Computed values

ωB97M-V/SMD//B3LYP-D4 predicts that the second transition state in the aqueous cleavage of the Ge-Ge bond of GeH(OH)2-GeH3 (a cluster model of germanium) by water (helped by H3PO4) (3 further explicit waters, etchant at 1 mol/L, direct path with no adduct; at this point: 2 H transfers) has an IAO charge on the central Ge atom of 1.52 e and a charge of the departing Ge atom in the intrinsic atomic orbital basis of -0.26 e.

ωB97M-V/SMD//B3LYP-D4 gives the second transition state in the aqueous cleavage of the Ge-Ge bond of GeH(GeH3)2-GeH3 (a cluster model of germanium) by OH⁻ with N(CH3)4⁺ (3 further explicit waters, etchant at 1 mol/L, its parts already together, direct path with no adduct; at this point: H transfer) an IAO charge on the central Ge atom of 0.56 e and a charge of the departing Ge atom in the intrinsic atomic orbital basis of -0.06 e.

ωB97M-V/SMD//B3LYP-D4 gives the fourth intermediate in the aqueous oxidation of the Ge-Si bond of Ge(OH)3-SiH3 (a cluster model of SiGe) by H2O2 with F⁻ (3 further explicit waters, etchant at 1 mol/L, its parts already together, multistep oxidation; at this point: with the bond broken and nothing in its place) an IAO charge on the central Ge atom of 0.83 e and a charge of the departing Si atom in the intrinsic atomic orbital basis of 1.02 e.